Calculated properties

crystal; symmetry; functional; remark; result
PtMnO4; P-1; rVV10; -; "mh* (harmonic average over directions) 1.254 m_e; shear modulus (VRH average) 46.29 GPa; aggregate Young's modulus Y (VRH) 115.5 GPa; highest phonon frequency at q = 0 for the cell used in the calculation 568.0 cm^-1; maximum atom-resolved spin moment 2.563 Bohr magnetons; Poisson's ratio (Hill) 0.248"
AlB2N2P; I-4m2; DFT-PBEsol; -; "mh* (harmonic average over directions) 0.369 m_e; shear modulus (VRH average) 166.3 GPa; aggregate Young's modulus Y (VRH) 397.5 GPa; elastic stiffness coefficient c11 472.3 GPa; elastic stiffness coefficient c12 33.67 GPa"
TaAg3SSe3; R3m; rev-vdW-DF2; -; "mh* (harmonic average over directions) 0.670 m_e; shear modulus (VRH average) 8.93 GPa; aggregate Young's modulus Y (VRH) 23.55 GPa; elastic stiffness coefficient c11 31.59 GPa; elastic stiffness coefficient c12 13.42 GPa"
GdGaO3; R3c; TASK; -; "mh* (harmonic average over directions) 1.875 m_e; maximum atom-resolved spin moment 6.756 Bohr magnetons"
AlInCu2O4; P2/m; DFT-r2SCAN; -; "mh* (harmonic average over directions) 1.181 m_e; shear modulus (VRH average) 58.57 GPa; aggregate Young's modulus Y (VRH) 156.8 GPa; Poisson's ratio (Hill) 0.338; longitudinal acoustic velocity (polycrystalline average) 6.390 km/s"
InTlFr2Br6; Fm-3m; r2SCAN+SOC; -; mh* (harmonic average over directions) 0.611 m_e
HfZn6O8; Fm-3m; DFT-PBEsol; -; "mh* (harmonic average over directions) 0.852 m_e; shear modulus (VRH average) 56.20 GPa; aggregate Young's modulus Y (VRH) 150.1 GPa; elastic stiffness coefficient c11 205.2 GPa; elastic stiffness coefficient c12 125.0 GPa"
PbLiCl3; Pm; DFT-r2SCAN; -; mh* (harmonic average over directions) 2.671 m_e
Zn2GeSiP4; I-4; DFT-r2SCAN; -; mh* (harmonic average over directions) 0.293 m_e
Au2SiS3; Cc; r2SCAN+rVV10; -; mh* (harmonic average over directions) 0.620 m_e
Bi4Se4IBr3; Cm; r2SCAN+D3(BJ); -; "mh* (harmonic average over directions) 2.946 m_e; highest phonon frequency at q = 0 for the cell used in the calculation 181.4 cm^-1; alloy formation enthalpy from the P21/m parent compounds BiSeI and BiSeBr 1.407 meV/atom"
Mo3S5Te; Cm; mBEEF; -; mh* (harmonic average over directions) 0.892 m_e
Al2Sr2Si2P3N3; P1; DFT-PBEsol; doubtful; mh* (harmonic average over directions) 0.644 m_e
Al2Zn2Se5; P-3m1; TM; -; mh* (harmonic average over directions) 0.589 m_e
Al2BaSe2Te2; Cccm; MVS; -; mh* (harmonic average over directions) 0.713 m_e
Hf2CaBaO6; Imm2; DFT (LDA); doubtful; mh* (harmonic average over directions) 2.318 m_e
AuRb2Cs3Sb2; R-3m; r2SCAN+D3(BJ)-ATM; -; mh* (harmonic average over directions) 1.009 m_e
K2PBr5; C2; r2SCAN+D3(BJ); -; mh* (harmonic average over directions) 1.682 m_e
YBaNO; P4/mmm; BLYP; doubtful: the gap is so narrow that the bands may be inverted; mh* (harmonic average over directions) 0.214 m_e
Ga2Cu2SeTe3; C2; DFT-r2SCAN; -; mh* (harmonic average over directions) 0.191 m_e
RbBiOTe; R3m; r2SCAN+rVV10; doubtful; mh* (harmonic average over directions) 0.273 m_e
Zn6Se2Te3S; P1; DFT-r2SCAN; -; "mh* (harmonic average over directions) 0.271 m_e; shear modulus (VRH average) 28.14 GPa; aggregate Young's modulus Y (VRH) 72.67 GPa; highest phonon frequency at q = 0 for the cell used in the calculation 280.7 cm^-1; alloy formation enthalpy from the Cc parent compounds Zn3SeTe2 and Zn3SeS2 20.00 meV/atom; Poisson's ratio (Hill) 0.291"
ZnK2Cs2As2; R-3m; DFT-r2SCAN; -; mh* (harmonic average over directions) 1.723 m_e
Ag2SrSiTe4; I222; TASK; -; mh* (harmonic average over directions) 0.276 m_e